DFT results

ZrSi₂O₆ [C222] | DFT-PBE | electron effective mass m*: 0.64 mₑ
Mg₃Se₂Te [P3m1] | DFT-HSE06 | calculated electronic band gap: 2.6 eV
Mg₃Au [P6₃/mmc], biaxial ε∥ = -0.8%, (0001) plane | DFT-PBE | density of states within about 0.2 eV of the Fermi energy: 0.302 states/eV per atom | E_strained − E_unstrained: 1.176 meV/atom | mean biaxial stress (tension positive): -1.159 GPa
Sr₂CaHf₂O₇ [I4mm] | DFT-r2SCAN | orientationally averaged effective hole mass (harmonic average): 1.397 mₑ
Co2NiCu2 [Imm2] | DFT-PBEsol | calculated electronic band gap: 0.0 eV
NbWTe4, sheet | revPBE (remark: doubtful: the average over energy may be far from the value at the Fermi level itself, and can even change the other way) | density of states within about 0.2 eV of the Fermi energy: 0.645 states/eV per atom
NaLaO₂ [R3̄m] | AM05 | orientationally averaged effective hole mass (harmonic average): 1.253 mₑ
osbornite (TiN), shear strain of +3.6% between the [110] and [001] directions | revTPSS | density of states within about 0.2 eV of the Fermi energy: 0.411 states/eV per atom | mean Fermi velocity ⟨vF⟩: 7.167 10⁵ m/s | E_strained − E_unstrained: 5.901 meV/atom | shear component of the stress tensor: 5.530 GPa
SrPbO₃ [Pm3̄m] | DFT-PBE (remark: without LO-TO splitting) | ω_max(Γ): 583 cm-1
NaBiF₂Br₂ [P4mm], biaxial ε∥ = +1%, (001) plane | DFT-PBE | cell volume per atom: 20 Å³/atom
lepidocrocite (HFeO2) [Cmcm] | LAK (remark: not the ground state) | maximum site-projected spin moment: 4.205 μB [experiment: HFeO2 (α (goethite), Pnma): ordered moment 4 μB (for Fe)]
HfSSe, sheet | DFT-PBEsol | ionization energy: 5.8 eV
In3SbS2Se4 [Cm] | PBE+D3(BJ) | cell volume per atom: 25 Å³/atom
Cd2STe [R3m], at 1.5 GPa | DFT-PBEsol | cell volume per atom: 29 Å³/atom
PbGePAs [R3m] | rev-vdW-DF2 | calculated electronic band gap: 0.0 eV
ZrSiC₂ [P3m1], biaxial ε∥ = -2%, (0001) plane | DFT-HSE06 | calculated minimum vertical band gap: 1.177 eV